ordered PbSe$_{0.5}$S$_{0.5}$ [P4/mmm] by SCAN → ω$_{max}$(Γ) of the simulation cell 97.79 cm⁻¹, mixing enthalpy with respect to Fm$\bar{3}$m PbS and Fm$\bar{3}$m PbSe 13.50 meV/atom
MgCdS2 [P3m1], neutral Cd-on-Mg antisite, 36-atom cell, from the pure elements by DFT (PBEsol) → defect formation enthalpy ΔH$_f$ 1.59 eV
ReRu (10$\bar{1}$0) surface [P$\bar{3}$m1], film 9.5 angstroms in thickness by DFT (PBEsol) → work function Φ 4.80 eV
Zn$_2$SiO$_4$-II, neutral lithium at an interstitial site, 28-site supercell by r2SCAN meta-GGA → calculated widest DOS gap near the Fermi level E$_F$ 3.324 eV, calculated occupied-unoccupied gap 0.000 eV [measured: undoped Zn2SiO4 (willemite, R-3): band gap = 5.4 eV]